We ran r2SCAN on Li6Zr2O7 (C2/c) and found that its 44 component of the elastic stiffness tensor in Voigt notation is 63.7 GPa, its 55 component of the elastic stiffness tensor in Voigt notation is 59.8 GPa, its 66 component of the elastic stiffness tensor in Voigt notation is 76.3 GPa, its 15 component of the elastic stiffness tensor in Voigt notation is 1.2 GPa, its 25 component of the elastic stiffness tensor in Voigt notation is -0.4 GPa and its 35 component of the elastic stiffness tensor in Voigt notation is 3.4 GPa. When Cr5Ga (Cmmm) is calculated with r2SCAN, the number of electrons in occupied 3d states per Cr atom is 5.0, the barycentre of the filled part of the Cr 3d band referenced to the valence band edge Ev is -2.33 eV, the number of electrons in occupied 4s states per Ga atom is 1.1, the barycentre of the filled part of the Ga 4s band referenced to the valence band edge Ev is -7.43 eV, the number of electrons in occupied 4p states per Ga atom is 2.6 and the barycentre of the filled part of the Ga 4p band referenced to the valence band edge Ev is -3.39 eV.